Computed values

Calculations on N at the coincidence interface of Mo(110) with bcc Ta(110) (one solute atom per 0.63 nm², matched at 9:8 surface cells, rotated by 19.5°, Ta strained by 1.1% and 1.1%) with PBEsol (remark: the same calculation in r2SCAN missed its lab check; an idealized interface, with no sites tried inside the Ta; an atom of the conductor has entered the other material) yield a Rice-Wang strengthening energy per solute atom (positive = strengthening, negative = embrittling), solute remaining on the Mo surface of -0.41 eV.
Calculations on Mn substituting on the Cu site at the (211) twin interface in the θ phase CuAl2 (one solute atom per 0.74 nm²) with PBEsol (remark: not checked against measurements) yield a Rice-Wang ΔW_sep per solute, most favorable free-surface site on either side of the fracture (< 0 embrittling) of -0.14 eV.
With r²SCAN, we obtain for Th segregated at the Σ5 (210)[001] symmetric tilt grain boundary in fcc Ir (one solute atom per 0.83 nm²) (remark: only its sign was checked against measurements; the fracture surfaces are metastable) a Rice-Wang ΔW_sep per solute, most favorable free-surface site on either side of the fracture (< 0 embrittling) of -2.45 eV and a change in work of separation per unit area (solute at its most stable site on either fracture surface) of -0.47 J/m^2.
Calculations on K at the Σ9 (221)[1-10] symmetric tilt grain boundary in fcc Au (one solute atom per 0.77 nm²) with RPBE (remark: only its sign in r2SCAN was checked against measurements) yield a Rice-Wang ΔW_sep per solute, most favorable free-surface site on either side of the fracture (< 0 embrittling) of -1.39 eV.
Calculations on interstitial N at the metastable form of the coincidence interface of Si-terminated NiSi2(111) with N-terminated TiN(111) (one solute atom per 0.88 nm², matched at 7:12 surface cells, rotated by 10.9°, TiN strained by -2.8% and -2.8%) with r²SCAN (remark: this method missed its lab check; an idealized interface, with no sites tried inside the TiN; the clean interface may be only metastable; the conductor would break within itself first; the fracture surfaces are metastable) yield a Rice-Wang change in work of separation per solute atom, solute on the NiSi2 fracture surface (negative if embrittling) of -0.26 eV and a ΔW_sep (solute on the NiSi2 fracture surface) of -0.05 J/m^2.
With PBEsol, we obtain for Re at the Σ11 (332)[1-10] symmetric tilt grain boundary in bcc Mo (one solute atom per 0.93 nm²) (remark: only its sign in r2SCAN was checked against measurements) an effect of solute on work of separation, per solute atom, Rice-Wang (positive = cohesion-enhancing, negative = embrittling), without solute rearrangement to other surface sites of 0.69 eV.
Calculations on C_Si at the CoSi2(111) (Si-terminated)/TaN(0001) (WC-type, N-terminated) coincidence interface (one solute atom per 0.86 nm², matched at 7:12 surface cells, rotated by 10.9°, TaN strained by -2.2% and -2.2%) with r²SCAN (remark: this method missed its lab check; an idealized interface, with no sites tried inside the TaN; a lower structure may exist; the clean interface may be only metastable; the conductor would break within itself first; the fracture surfaces are metastable) yield a Rice-Wang change in work of separation per solute atom, solute on the CoSi2 fracture surface (negative if embrittling) of 0.25 eV and a ΔW_sep (solute on the CoSi2 fracture surface) of 0.05 J/m^2.
Calculations on substitutional Cl on Si sites at the WSi2(110)/TiN(111) interface (tetragonal WSi2, N-terminated TiN) (one solute atom per 0.71 nm², matched at 4:9 surface cells, rotated by 0.2°, TiN strained by 1.2% and 0.4%) with RPBE (remark: the same calculation in r2SCAN missed its lab check; an idealized interface, with no sites tried inside the TiN) yield a Rice-Wang change in work of separation per solute atom, solute on the TiN fracture surface (negative if embrittling) of -1.40 eV.
Calculations on Ti at the coincidence interface of Mo(110) with N-terminated TiN(111) (one solute atom per 0.98 nm², matched at 14:13 surface cells, rotated by 0.8°, TiN strained by 0.2% and -2.7%) with PBEsol (remark: the same calculation in r2SCAN missed its lab check; an idealized interface, with no sites tried inside the TiN; the fracture surfaces are metastable) yield a Rice-Wang change in work of separation per solute atom, solute on the TiN fracture surface (negative if embrittling) of -2.77 eV.
Calculations on Cl substituting for Al at the coincidence interface of NiAl(110) with O-terminated α-quartz SiO2(0001) (one solute atom per 1.74 nm², matched at 15:8 surface cells, rotated by 30°, SiO2 strained by 2.9% and 0.8%) with r²SCAN (remark: this method missed its lab check; an idealized interface, with no sites tried inside the SiO2; the partner has distorted; a lower, rearranged form isn't counted; the conductor would break within itself first; the fracture surfaces are metastable; the bare oxygen-rich face may have a lower form) yield a Rice-Wang change in work of separation per solute atom, solute on the NiAl fracture surface (negative if embrittling) of -2.38 eV and a ΔW_sep (solute on the NiAl fracture surface) of -0.22 J/m^2.
With r²SCAN, we obtain for Ru at the Σ5 (310)[001] symmetric tilt grain boundary in fcc Rh (one solute atom per 0.91 nm²) (remark: only its sign was checked against measurements) a Rice-Wang ΔW_sep per solute, most favorable free-surface site on either side of the fracture (< 0 embrittling) of 0.00 eV and a change in work of separation per unit area (solute at its most stable site on either fracture surface) of 0.00 J/m^2.
Calculations on Ta at the coincidence interface of Cu(111) with Ta-terminated WC-type TaN(0001) (one solute atom per 0.66 nm², matched at 4:3 surface cells, rotated by 30°, TaN strained by -0.6% and -0.6%) with PBEsol (remark: the same calculation in r2SCAN missed its lab check; an idealized interface, with no sites tried inside the TaN; the conductor would break within itself first) yield a Rice-Wang strengthening energy per solute atom (positive = strengthening, negative = embrittling), solute remaining on the Cu surface of 0.51 eV.
With RPBE, we obtain for substitutional B on Si sites at the MoSi2(110)/TiN(111) interface (tetragonal MoSi2, Ti-terminated TiN) (one solute atom per 0.71 nm², matched at 4:9 surface cells, rotated by 0.1°, TiN strained by 0.9% and 0.6%) (remark: the same calculation in r2SCAN missed its lab check; an idealized interface, with no sites tried inside the TiN; the conductor would break within itself first) a Rice-Wang change in work of separation per solute atom, solute on the MoSi2 fracture surface (negative if embrittling) of 0.60 eV.
With r²SCAN, we obtain for manganese at the coherent heterophase boundary joining the (111) plane of rhodium to the (0001) plane of ruthenium (one solute atom per 0.75 nm², matched at 1:1 surface cells, rotated by 0°, Ru strained by -0.6% and -0.6%) (remark: this method missed its lab check; an idealized interface, with no sites tried inside the Ru; the host has moments that may be an artifact; the conductor would break within itself first) a Rice-Wang strengthening energy per solute atom (positive = strengthening, negative = embrittling), solute remaining on the Ru surface of 0.72 eV and a work of separation with solute minus that without, per area (solute on the Ru side of the fracture) of 0.15 J/m^2.
Calculations on phosphorus atom in place of scandium at the Σ5 [001](310) symmetric tilt grain boundary in L12 Al3Sc (one solute atom per 1.06 nm²) with PBEsol (remark: not checked against measurements) yield a Rice-Wang ΔW_sep per solute, most favorable free-surface site on either side of the fracture (< 0 embrittling) of -0.80 eV.
With PBEsol, we obtain for Si substituting for Ru at the RuAl(110)/Ti-terminated TiN(111) coincidence interface (one solute atom per 1.64 nm², matched at 13:21 surface cells, rotated by 11.3°, TiN strained by 1.7% and -1.2%) (remark: the same calculation in r2SCAN missed its lab check; an idealized interface, with no sites tried inside the TiN; the conductor would break within itself first) a Rice-Wang change in work of separation per solute atom, solute on the RuAl fracture surface (negative if embrittling) of -1.01 eV.
With RPBE, we obtain for F segregated at the Σ5 (210)[001] symmetric tilt grain boundary in fcc Cu (one solute atom per 0.86 nm²) (remark: only its sign in r2SCAN was checked against measurements) a Rice-Wang ΔW_sep per solute, most favorable free-surface site on either side of the fracture (< 0 embrittling) of -1.52 eV.
Calculations on interfacial S in the Cu(111)/N-TiN(111) coincidence interface (N-terminated TiN) (one solute atom per 0.66 nm², matched at 4:3 surface cells, rotated by 30°, TiN strained by -2.4% and -2.4%) with r²SCAN (remark: this method missed its lab check; an idealized interface, with no sites tried inside the TiN) yield a Rice-Wang change in work of separation per solute atom, solute on the TiN fracture surface (negative if embrittling) of -0.40 eV and a ΔW_sep (solute on the TiN fracture surface) of -0.10 J/m^2.
Calculations on Zn at the (11-21)[1-100] symmetric tilt grain boundary in hcp Ru (one solute atom per 0.84 nm²) with r²SCAN (remark: only its sign was checked against measurements; the host has moments that may be an artifact) yield a Rice-Wang ΔW_sep per solute, most favorable free-surface site on either side of the fracture (< 0 embrittling) of -1.23 eV and a change in work of separation per unit area (solute at its most stable site on either fracture surface) of -0.24 J/m^2.
Calculations on Zn at the Rh(111)/β-Si3N4(0001) coincidence interface (one solute atom per 1.56 nm², matched at 25:3 surface cells, rotated by 30°, Si3N4 strained by 2% and 2%) with RPBE (remark: the same calculation in r2SCAN missed its lab check; an idealized interface, with no sites tried inside the Si3N4) yield a Rice-Wang strengthening energy per solute atom (positive = strengthening, negative = embrittling), solute remaining on the Rh surface of 0.02 eV.
Calculations on Ti at the Ir/TiN coincidence interface (Ir(111) ∥ TiN(111), Ti-terminated) (one solute atom per 1.02 nm², matched at 16:13 surface cells, rotated by 13.9°, TiN strained by 0.8% and 0.8%) with RPBE (remark: the same calculation in r2SCAN missed its lab check; an idealized interface, with no sites tried inside the TiN; the conductor would break within itself first) yield a Rice-Wang change in work of separation per solute atom, solute on the TiN fracture surface (negative if embrittling) of 3.19 eV.
Calculations on interstitial O at the Σ5 (310)[001] symmetric tilt grain boundary in CsCl-type RuAl (one solute atom per 0.84 nm²) with RPBE (remark: not checked against measurements) yield an effect of solute on work of separation, per solute atom, Rice-Wang (positive = cohesion-enhancing, negative = embrittling), without solute rearrangement to other surface sites of -0.66 eV.
Calculations on H-segregated Ru(0001)/wz-AlN(000-1) coincidence interface, N-terminated (one solute atom per 0.76 nm², matched at 4:3 surface cells, rotated by 30°, AlN strained by 0.5% and 0.5%) with PBEsol (remark: the same calculation in r2SCAN missed its lab check; an idealized interface, with no sites tried inside the AlN) yield a Rice-Wang strengthening energy per solute atom (positive = strengthening, negative = embrittling), solute remaining on the Ru surface of -0.93 eV.
Calculations on W_Al at the Σ3 (112)[1-10] STGB in CsCl-type RhAl (one solute atom per 0.87 nm²) with r²SCAN (remark: not checked against measurements) yield a Rice-Wang ΔW_sep per solute, most favorable free-surface site on either side of the fracture (< 0 embrittling) of -0.61 eV, a change in work of separation per unit area (solute at its most stable site on either fracture surface) of -0.11 J/m^2 and a segregation energy at the free surface for the solute in its preferred site on either fracture surface, zero at a substitutional site in bulk RhAl (negative = segregates) of -1.51 eV.
With PBEsol, we obtain for S substituting for Ni at the Σ5 (210)[001] symmetric tilt grain boundary in NiAl with the CsCl structure (one solute atom per 0.73 nm²) (remark: not checked against measurements) a Rice-Wang ΔW_sep per solute, most favorable free-surface site on either side of the fracture (< 0 embrittling) of -2.90 eV.
Calculations on interstitial H at the Si-terminated CoSi2(111)/Ti(0001) coincidence interface (one solute atom per 0.86 nm², matched at 7:12 surface cells, rotated by 10.9°, Ti strained by -2.2% and -2.2%) with r²SCAN (remark: this method missed its lab check; an idealized interface, with no sites tried inside the Ti; the partner has distorted; the fracture surfaces are metastable; the host has moments that may be an artifact; the interface was relaxed in a higher electronic state; the conductor would break within itself first) yield a Rice-Wang strengthening energy per solute atom (positive = strengthening, negative = embrittling), solute remaining on the Ti surface of -0.33 eV and a work of separation with solute minus that without, per area (solute on the Ti side of the fracture) of -0.06 J/m^2.
Calculations on C at the W Σ3 (111) symmetric tilt GB with [1-10] tilt axis (bcc) (one solute atom per 0.70 nm²) with RPBE (remark: only its sign in r2SCAN was checked against measurements) yield a Rice-Wang ΔW_sep per solute, most favorable free-surface site on either side of the fracture (< 0 embrittling) of 0.97 eV.
Calculations on Al on the Si site at the (011) twin boundary in C54 TiSi2 (one solute atom per 1.13 nm², with a the shortest axis and c the longest) with PBEsol (remark: not checked against measurements; the fracture surfaces are metastable) yield a Rice-Wang ΔW_sep per solute, most favorable free-surface site on either side of the fracture (< 0 embrittling) of -0.37 eV.
Calculations on Mn at the coincidence interface of Cu(111) with cubic (3C) SiC(111) terminated by Si (one solute atom per 0.72 nm², matched at 13:9 surface cells, rotated by 13.9°, SiC strained by -1.4% and -1.4%) with RPBE (remark: the same calculation in r2SCAN missed its lab check; an idealized interface, with no sites tried inside the SiC; the conductor would break within itself first) yield a Rice-Wang strengthening energy per solute atom (positive = strengthening, negative = embrittling), solute remaining on the Cu surface of 0.37 eV.
With RPBE, we obtain for Cl on the Al site at the coincidence interface between RuAl(110) and Si-terminated 3C-SiC(111) (one solute atom per 1.64 nm², matched at 13:20 surface cells, rotated by 16.1°, SiC strained by 0.8% and -1.3%) (remark: the same calculation in r2SCAN missed its lab check; an idealized interface, with no sites tried inside the SiC) a Rice-Wang change in work of separation per solute atom, solute on the RuAl fracture surface (negative if embrittling) of -1.31 eV.
With PBEsol, we obtain for Cl on the Mo site at the (112)[1-10] symmetric tilt grain boundary in C11b MoSi2 (one solute atom per 0.82 nm²) (remark: not checked against measurements) a Rice-Wang ΔW_sep per solute, most favorable free-surface site on either side of the fracture (< 0 embrittling) of -4.61 eV.
Calculations on interstitial hydrogen at the coincidence interface joining the (110) face of tetragonal MoSi2 to the tantalum-terminated (0001) face of TaN in the WC structure (one solute atom per 0.71 nm², matched at 4:9 surface cells, rotated by 0.1°, TaN strained by 2.8% and 2.5%) with RPBE (remark: the same calculation in r2SCAN missed its lab check; an idealized interface, with no sites tried inside the TaN; the conductor would break within itself first) yield a Rice-Wang change in work of separation per solute atom, solute on the TaN fracture surface (negative if embrittling) of -1.54 eV.